G0W0@ωB97X-D3(BJ)//ωB97X-D3(BJ) predicts that gaseous GeH2(NMe2)2 (name: bis(dimethylamino)germane) (remark: not checked against measurements) has a binding energy of occupied level 14 (counted from the highest, with levels of like energy grouped) of 20.8 eV, a binding energy of occupied level 15 (counted from the highest, with levels of like energy grouped) of 22.8 eV and a binding energy of occupied level 16 (counted from the highest, with levels of like energy grouped) of 27.5 eV.